Q: What does transition-state theory on r2SCAN+rVV10 (no better than guessing on published processes) give for the initial uptake of HfCl4 after the inhibitor butylphosphonic acid (100 Pa; a layer with a one-molecule gap in each cell wherever it stays) on clean Mo(110) surface versus an a-SiO$_{2}$ surface with 4.1 OH groups per nm² (precursor pressure of 10 Pa) (remark: this method missed its lab check on sticking probabilities; first steps on ideal surfaces, not a film's selectivity; one patch of a glass that a learned potential made; the limits are for a further step that takes 1 s or no time; the slab has a lower form; this approach missed its lab check on selectivity; uptake on Mo(110) is rough; uptake on SiO2 may be too high)?
A: The lower limit of log10 r$_{uptake}$(Mo(110)) − log10 r$_{uptake}$(SiO$_{2}$) at 150 °C is -27.6, the lower limit of log10 r$_{uptake}$(Mo(110)) − log10 r$_{uptake}$(SiO$_{2}$) at 250 °C is -23.1, the lower limit of log10 r$_{uptake}$(Mo(110)) − log10 r$_{uptake}$(SiO$_{2}$) at 350 °C is -20.0, the upper end of the range of log10(rate on Mo(110) / rate on SiO$_{2}$) for uptake at 150 °C is -20.4, the upper end of the range of log10(rate on Mo(110) / rate on SiO$_{2}$) for uptake at 250 °C is -17.3 and the upper end of the range of log10(rate on Mo(110) / rate on SiO$_{2}$) for uptake at 350 °C is -15.1.